{"compound": "ordered Ba0.5Sr0.5Cl2", "space_group": "P4/mmm", "system": "(110) biaxial strain, ε∥ = +2.4%, ε⊥ = 0", "method": "PBE0", "calculated smallest direct gap [eV]": 7.054}
{"compound": "HfH2Se2", "space_group": "C2/m", "method": "TASK", "calculated smallest direct gap [eV]": 2.338}
{"compound": "MgMnO2", "space_group": "P21/m", "system": "+2.25% [100]/[010] shear strain", "method": "r2SCAN", "calculated smallest direct gap [eV]": 2.390}
{"compound": "NaInBiH", "space_group": "P63mc", "method": "PBEsol", "calculated smallest direct gap [eV]": 0.208}